freestanding ZrO₂ membrane with (-111) faces and 5 cation layers, derived from the monoclinic P21/c polymorph, at -3% biaxial strain, bare by r²SCAN+rVV10 (remark: not checked against measurements) -> surface stress perpendicular to the 6.56 Å cell edge (tensile positive) 5.55 N/m, absolute shear surface stress along the 6.56 Å lattice vector 0.94 N/m